a hexagonal Co(0001)/rhombohedral InF3(0001) junction was studied in r²SCAN+rVV10 (remark: this method failed a lab check: work of separation), where its W_sep equals 0.833 J m-2.